Computed values

Si-I, As_Si-Cᵢ pair, net spin 1 μB at charge 0 and 0 μB at charge -1 by r2SCAN meta-GGA (remark: it has rearranged away from the named sites; from an extrapolated curve; such barriers missed their lab check, and real ones can be far lower) → height of the crossing point above the initial-state minimum in the configuration coordinate diagram, hole capture at q = -1 0.96 eV